{"formula": "tricarbonyl(2,3-dimethylbutadiene)ruthenium adsorbed on bare β-Mo2N(001)", "case": "non-dissociative adsorption, θ = 0.69 nm⁻²", "xc": "r2SCAN+rVV10", "remark": "partly dissociated, with a bond stretched by over 18%; the surface is metastable, as it has a lower form", "shortest Ru(adsorbate)-Mo(surface) bond length [Å]": 2.62, "shortest C(adsorbate)-Mo(surface) bond length [Å]": 2.12, "shortest O(adsorbate)-Mo(surface) bond length [Å]": 2.14, "shortest Ru(adsorbate)-N(surface) bond length [Å]": 2.36, "largest change in Ru–C bond distance upon adsorption [Å]": 1.697, "largest change in C–O bond distance upon adsorption [Å]": 0.194}
{"formula": "(benzene)(1,3-cyclohexadiene)ruthenium adsorbed on bare Mo(110)", "case": "non-dissociative adsorption, θ = 0.89 nm⁻²", "xc": "r2SCAN+rVV10", "remark": "partly dissociated, with a bond stretched by over 18%", "shortest Ru(adsorbate)-Mo(surface) bond length [Å]": 2.61, "shortest C(adsorbate)-Mo(surface) bond length [Å]": 2.15, "shortest H(adsorbate)-Mo(surface) bond length [Å]": 2.01, "largest change in Ru–C bond distance upon adsorption [Å]": 1.030, "largest-magnitude change in C-C bond length on adsorption (signed) [Å]": 0.098, "largest change in C–H bond distance upon adsorption [Å]": 0.074}